Simulation summary

## tetragonal B1 Mg1 Pt1 Rh2 (P4/mmm), neutral rhodium on the magnesium site, 30-site supercell
optB88-vdW results
electronic DOS in a window of about ±0.4 eV centered on the Fermi energy: 0.757 states/eV per atom

## SrRhCoSi2 (I-4m2)
r2SCAN results
electronic DOS in a window of about ±0.4 eV centered on the Fermi energy: 0.387 states/eV per atom

## orthorhombic Cu3 Pd1 Sn4 Sr2 (C222), calcium atom occupying a strontium lattice site, site fraction 1/6
vdW-DF2 results
electronic DOS in a window of about ±0.4 eV centered on the Fermi energy: 0.446 states/eV per atom

## tetragonal Fe3 Ni3 Pt2 (P4mm), gallium atom occupying an iron lattice site (next to 6 Fe, 2 Ni and 4 Pt), site fraction 1/12
PBEsol results
electronic DOS in a window of about ±0.4 eV centered on the Fermi energy: 0.996 states/eV per atom
DOS spin polarization near E_F: -39.79 %
net spin magnetization integrated over the cell: 40.45 Bohr magnetons
maximum spin magnetic moment on a single atom: 2.878 Bohr magnetons

## orthorhombic Mo5 Nb7 (Cmmm), tungsten atom occupying a molybdenum lattice site (next to 4 Mo and 4 Nb), site fraction 1/10
optB88-vdW results
electronic DOS in a window of about ±0.4 eV centered on the Fermi energy: 0.831 states/eV per atom

## tetragonal Ni4 Pd4 Pt1 (I4/mmm)
LDA results
electronic DOS in a window of about ±0.4 eV centered on the Fermi energy: 1.567 states/eV per atom
DOS spin polarization near E_F: -49.29 %
maximum spin magnetic moment on a single atom: 0.771 Bohr magnetons

## rhombohedral Al1 Cr3 Fe1 Mg1 O8 (R3m), neutral vacant chromium site, 28-site supercell
PBEsol results
remark: not the ground state
electronic DOS in a window of about ±0.4 eV centered on the Fermi energy: 0.477 states/eV per atom
DOS spin polarization near E_F: 17.13 %
net spin magnetization integrated over the cell: 22.7 Bohr magnetons
maximum spin magnetic moment on a single atom: 3.570 Bohr magnetons

## cubic Ba2 O6 Re1 Yb1 (Fm-3m), neutral vacant ytterbium site, 40-site supercell
revTPSS results
electronic DOS in a window of about ±0.4 eV centered on the Fermi energy: 0.442 states/eV per atom

## cubic Ru1 Ti3 (Fm-3m)
r²SCAN+rVV10 results
electronic DOS in a window of about ±0.4 eV centered on the Fermi energy: 0.841 states/eV per atom
DOS spin polarization near E_F: -1.36 %
maximum spin magnetic moment on a single atom: 1.359 Bohr magnetons

## Heusler MnCo2Si (Fm-3m), gold atom occupying a cobalt lattice site, site fraction 1/16
AM05 results
electronic DOS in a window of about ±0.4 eV centered on the Fermi energy: 0.482 states/eV per atom
DOS spin polarization near E_F: 11.25 %
net spin magnetization integrated over the cell: 41.62 Bohr magnetons
maximum spin magnetic moment on a single atom: 3.093 Bohr magnetons

## tetragonal Ge1 Ni1 Pd1 (P4/nmm), cadmium atom occupying a germanium lattice site, site fraction 1/8
r2SCAN results
electronic DOS in a window of about ±0.4 eV centered on the Fermi energy: 0.262 states/eV per atom

## tetragonal Al5 Nb1 Ni4 (P4/mmm)
BEEF-vdW results
electronic DOS in a window of about ±0.4 eV centered on the Fermi energy: 0.419 states/eV per atom

## hexagonal Mo4 O3 Zr9 (P63/mmc), sulfur atom occupying an oxygen lattice site, site fraction 1/6
LDA results
electronic DOS in a window of about ±0.4 eV centered on the Fermi energy: 0.717 states/eV per atom

## hexagonal O1 Y3 (P6322), neutral interstitial oxygen, 24-site supercell
r2SCAN results
electronic DOS in a window of about ±0.4 eV centered on the Fermi energy: 1.024 states/eV per atom

## cubic Co1 Ir1 Sc1 Zr1 (F-43m)
r2SCAN results
electronic DOS in a window of about ±0.4 eV centered on the Fermi energy: 0.371 states/eV per atom
DOS spin polarization near E_F: 55.45 %
maximum spin magnetic moment on a single atom: 1.480 Bohr magnetons

## tetragonal Mg5 Sr1 (P4/mmm), zirconium atom occupying a strontium lattice site, site fraction 1/9
LDA results
remark: doubtful
electronic DOS in a window of about ±0.4 eV centered on the Fermi energy: 0.509 states/eV per atom

## Ca2Co4Ge3P (P4mm), Ni substituting for Co (next to 2 Ge and 2 P), 25% Ni
GAM results
electronic DOS in a window of about ±0.4 eV centered on the Fermi energy: 0.602 states/eV per atom
DOS spin polarization near E_F: -8.82 %
net spin magnetization integrated over the cell: 1.258 Bohr magnetons
maximum spin magnetic moment on a single atom: 1.003 Bohr magnetons

## Ba3Sc2TaO9 (P-3m1)
PBEsol results
electronic DOS in a window of about ±0.4 eV centered on the Fermi energy: 0.555 states/eV per atom

## rhombohedral Mo6 Se8 Sn1 (R-3), neutral vacant selenium site (3-fold site), 30-site supercell
r2SCAN results
electronic DOS in a window of about ±0.4 eV centered on the Fermi energy: 0.446 states/eV per atom

## orthorhombic Au1 Ba2 Sn3 (Fmmm), palladium atom occupying a gold lattice site, site fraction 1/4
PBEsol results
electronic DOS in a window of about ±0.4 eV centered on the Fermi energy: 0.449 states/eV per atom

## Ba3SrMg4 (P4/mmm), neutral H interstitial, 32-atom cell
TM results
electronic DOS in a window of about ±0.4 eV centered on the Fermi energy: 0.976 states/eV per atom

## orthorhombic Co1 Zn4 Zr1 (Pmma)
LDA results
electronic DOS in a window of about ±0.4 eV centered on the Fermi energy: 0.515 states/eV per atom

## orthorhombic Mo2C, silicon atom occupying a carbon lattice site, site fraction 1/8
r2SCAN results
electronic DOS in a window of about ±0.4 eV centered on the Fermi energy: 0.581 states/eV per atom

## cubic Ga1 Rh1 V6 (Pm-3), gold atom occupying a rhodium lattice site, site fraction 1/4
HSE06 results
electronic DOS in a window of about ±0.4 eV centered on the Fermi energy: 0.728 states/eV per atom